DFT results

luzonite (Cu3AsS4), Bi replacing S, sublattice concentration 1/16 | HISS | electronic DOS in a window of about ±0.4 eV centered on the Fermi energy: 0.118 states/eV per atom
HfV6Ga6 (Immm, orthorhombic) | rev-vdW-DF2 | electronic DOS in a window of about ±0.4 eV centered on the Fermi energy: 0.854 states/eV per atom
FeSi (Pm-3m), Ag substituting for Fe, 6.25% Ag | DFT-PBEsol (remark: doubtful) | electronic DOS in a window of about ±0.4 eV centered on the Fermi energy: 0.514 states/eV per atom
Ga3AlN2As2 (Pm, monoclinic), neutral Li interstitial defect, 32 atoms per supercell | r2SCAN+D3(BJ)-ATM | electronic DOS in a window of about ±0.4 eV centered on the Fermi energy: 0.098 states/eV per atom
BaSrZn2 (R3m, rhombohedral), La replacing Ba, sublattice concentration 1/7 | DFT-PBEsol | electronic DOS in a window of about ±0.4 eV centered on the Fermi energy: 0.987 states/eV per atom
TiNb2C2 (C2/c, monoclinic), Si replacing C, sublattice concentration 1/12 | rev-vdW-DF2 | electronic DOS in a window of about ±0.4 eV centered on the Fermi energy: 0.548 states/eV per atom
Ir3Al4 (R-3m, rhombohedral), neutral Al vacancy defect (11-fold site), 28 atoms per supercell | DFT-PBEsol | electronic DOS in a window of about ±0.4 eV centered on the Fermi energy: 0.408 states/eV per atom
Ti8Al3 (C2/m), In substituting for Al (next to 12 Ti), 1 in 9 | r2SCAN+D3(BJ)-ATM | electronic DOS in a window of about ±0.4 eV centered on the Fermi energy: 0.968 states/eV per atom
Hf4AuZn3 (Pmm2), neutral Au interstitial, 32-atom cell | MS0 | electronic DOS in a window of about ±0.4 eV centered on the Fermi energy: 0.732 states/eV per atom
TaNbMo2 (P4/mmm, tetragonal), W replacing Ta, sublattice concentration 1/8 | DFT-PBEsol | electronic DOS in a window of about ±0.4 eV centered on the Fermi energy: 0.637 states/eV per atom
BaRhPtIn2 (P4/nmm, tetragonal), neutral Pt vacancy defect, 30 atoms per supercell | DFT-PBEsol | electronic DOS in a window of about ±0.4 eV centered on the Fermi energy: 0.509 states/eV per atom
ZrNi2Si2 (I4/mmm, tetragonal), Cr replacing Zr, sublattice concentration 1/5 | vdW-DF2 | electronic DOS in a window of about ±0.4 eV centered on the Fermi energy: 0.601 states/eV per atom | electron spin polarization in an energy window around E_F: 0.61 % | cell spin magnetic moment: 2.132 Bohr magnetons | largest single-site spin moment (m_max): 2.813 Bohr magnetons
HfTa2AlC2 (P6_3/mmc, hexagonal), Ti replacing Hf, dopant: Ti, 12.5% | DFT-r2SCAN | electronic DOS in a window of about ±0.4 eV centered on the Fermi energy: 0.268 states/eV per atom
hexagonal magnesium diboride, Na replacing Mg, sublattice concentration 1/8 | LDA+SOC | electronic DOS in a window of about ±0.4 eV centered on the Fermi energy: 0.233 states/eV per atom
Zr5Si2As (Fmmm, orthorhombic) | OFR2 | electronic DOS in a window of about ±0.4 eV centered on the Fermi energy: 0.830 states/eV per atom
NbVC (C2/m, monoclinic), neutral vanadium-on-Nb antisite, 36 atoms per supercell | DFT-r2SCAN | electronic DOS in a window of about ±0.4 eV centered on the Fermi energy: 0.541 states/eV per atom
ScGeSe (P4/nmm, tetragonal), neutral Ge vacancy defect, 24 atoms per supercell | DFT-r2SCAN (remark: doubtful) | electronic DOS in a window of about ±0.4 eV centered on the Fermi energy: 0.371 states/eV per atom
Hf4Ir3Cu (I4/mmm, tetragonal), Zr replacing Hf, dopant: Zr, 5% | HISS (remark: doubtful: the cells may differ in a second way, such as a distortion that only some of them made, so their differences needn't come from the stated change) | electronic DOS in a window of about ±0.4 eV centered on the Fermi energy: 0.271 states/eV per atom
TaNiGe (Pnma, orthorhombic) | DFT (LDA) | electronic DOS in a window of about ±0.4 eV centered on the Fermi energy: 0.559 states/eV per atom
TiTa2VC3 (R3m, rhombohedral), Si replacing C (next to 3 Ta and 3 V), sublattice concentration 1/12 | DFT-PBEsol (remark: doubtful: the average over energy may be far from the value at the Fermi level itself, and can even change the other way) | electronic DOS in a window of about ±0.4 eV centered on the Fermi energy: 0.561 states/eV per atom
tantalum disulfide (R-3m, rhombohedral), Ge replacing S (site 1 of 2), dopant: Ge, 25% | r2SCAN+rVV10+SOC | electronic DOS in a window of about ±0.4 eV centered on the Fermi energy: 0.469 states/eV per atom
ZrRu3C (Pm-3m, cubic), Y replacing Zr, sublattice concentration 1/8 | DFT (LDA) | electronic DOS in a window of about ±0.4 eV centered on the Fermi energy: 0.362 states/eV per atom
YMnRuC2 (I-4m2) | DFT (LDA) | electronic DOS in a window of about ±0.4 eV centered on the Fermi energy: 0.665 states/eV per atom | largest single-site spin moment (m_max): 0.000 Bohr magnetons
α-cobalt (P6_3/mmc, hexagonal), substitutional Zr impurity, sublattice concentration 1/36 | DFT-r2SCAN | electronic DOS in a window of about ±0.4 eV centered on the Fermi energy: 0.851 states/eV per atom | electron spin polarization in an energy window around E_F: -66.77 % | largest single-site spin moment (m_max): 1.898 Bohr magnetons
CaMgLa2 (P4/mmm), Zr substituting for Ca, 1 in 8 | DFT-HSE06 | electronic DOS in a window of about ±0.4 eV centered on the Fermi energy: 0.929 states/eV per atom
In7Al (Fm-3m, cubic), Mg replacing In (next to 12 In), sublattice concentration 1/28 | DFT-HSE06 (remark: doubtful) | electronic DOS in a window of about ±0.4 eV centered on the Fermi energy: 0.510 states/eV per atom
Zr2PdAu3 (P4mm, tetragonal), Li replacing Pd, sublattice concentration 1/4 | DFT-HSE06 | electronic DOS in a window of about ±0.4 eV centered on the Fermi energy: 0.284 states/eV per atom
NiCu8Al3 (C2, monoclinic) | vdW-DF2 | electronic DOS in a window of about ±0.4 eV centered on the Fermi energy: 0.338 states/eV per atom
Ta4MoRuC2N4 (Cm, monoclinic) | DFT-PBEsol | electronic DOS in a window of about ±0.4 eV centered on the Fermi energy: 0.433 states/eV per atom | mixing energy relative to Ta2MoCN2 and Ta2RuCN2 in the Pm structure: 19.93 meV/atom
Cu3Au-type TaIr3, Rh replacing Ir, sublattice concentration 1/24 | r2SCAN+SOC | electronic DOS in a window of about ±0.4 eV centered on the Fermi energy: 0.383 states/eV per atom
HfZr2N (Immm, orthorhombic), neutral O interstitial defect, 36 atoms per supercell | SG4 | electronic DOS in a window of about ±0.4 eV centered on the Fermi energy: 0.563 states/eV per atom
Ga5NAs4 (Imm2), neutral As-on-Ga antisite (next to 4 As), 30-atom cell | DFT-r2SCAN | electronic DOS in a window of about ±0.4 eV centered on the Fermi energy: 0.123 states/eV per atom